DFT results

VTa2S6 (Cm) by r2SCAN → avg. spin mag. moment per V (own + induced) 2.75 μB
NiAg2Cl6 (Pnnm) by r2SCAN → avg. spin mag. moment per Ni (own + induced) 1.76 μB
Zr6VSb2 (P-62m) by r2SCAN (remark: With all its spins parallel, the crystal lies 15 meV per spin above this order in r2SCAN, which is far less than in the model. So its spins don't follow the model, and none of these values can be relied on) → avg. spin mag. moment per V (own + induced) 1.46 μB
Nb2FeS4 (P-3m1) by r2SCAN → avg. spin mag. moment per Fe (own + induced) 3.49 μB